Computed values

RPBE run on Ni, substitutional chromium atom (CrNi) finished: solute local moment = -2.2 μ_B, defect-induced change in total magnetic moment = -5.4 μ_B
RPBE run on hcp Co, substitutional tungsten atom (WCo) finished: solute local moment = -0.6 μ_B, defect-induced change in total magnetic moment = -5.1 μ_B
DFT-PBEsol run on bcc Fe (space group Im-3m), Sn on Fe's site finished: solute local moment = 0.0 μ_B, defect-induced change in total magnetic moment = -3.3 μ_B
RPBE run on MnP-type NiSi (space group #62), vacancy–manganese defect pair (VNi–MnNi), in the most stable geometry along its diffusion pathway (remark: not checked against measurements) finished: solute local moment = 1.1 μ_B, defect-induced change in total magnetic moment = 1.1 μ_B
RPBE run on Cu (space group Fm-3m), Fe on Cu's site finished: solute local moment = 2.8 μ_B, defect-induced change in total magnetic moment = 2.8 μ_B
DFT (r2SCAN) run on Au, substitutional rhenium atom (ReAu) finished: solute local moment = 2.1 μ_B, defect-induced change in total magnetic moment = 2.6 μ_B
DFT (r2SCAN) run on α-Ti (space group P63/mmc), Zn on Ti's site next to a vacancy of Ti, in the lowest form on its migration path finished: solute local moment = 0.0 μ_B, defect-induced change in total magnetic moment = 0.8 μ_B
RPBE run on Ag, substitutional rhenium atom (ReAg) finished: solute local moment = 2.0 μ_B, defect-induced change in total magnetic moment = 2.3 μ_B
DFT (r2SCAN) run on Ir, manganese-vacancy complex (VIr–MnIr), in the most stable geometry along its diffusion pathway finished: solute local moment = 3.5 μ_B, defect-induced change in total magnetic moment = 2.5 μ_B